{"compound": "silicon-I", "system": "S_Si-S_Si associate, charge +1, spin 1/2, about D3d symmetry, nucleus: Si with 4 Si at 2.35 to 2.37 Å, 2.36 Å from the atom with the most spin, mean of 12 alike", "method": "HSE06", "remark": "probably depends on the cell's size; sensitive to the k-mesh; the isotropic part lacks core polarization", "smallest-magnitude principal value of the ²⁹Si hyperfine tensor [MHz]": 2.61, "²⁹Si A-tensor principal component of second-largest magnitude [MHz]": 3.38, "²⁹Si A-tensor eigenvalue of greatest magnitude [MHz]": 3.83}
{"compound": "4H-silicon carbide", "system": "Vac_C-Sc_Si associate, 4H polytype, charge 0, spin 1/2, on the hexagonal site of C and the quasi-cubic site of Si, about Cs symmetry, nucleus: Si with 4 C at 1.88 to 1.91 Å, 3.0 Å from the atom with the most spin", "method": "HSE06", "remark": "the isotropic part lacks core polarization", "smallest-magnitude principal value of the ²⁹Si hyperfine tensor [MHz]": -26.7, "²⁹Si A-tensor principal component of second-largest magnitude [MHz]": -27.6, "²⁹Si A-tensor eigenvalue of greatest magnitude [MHz]": -37.5}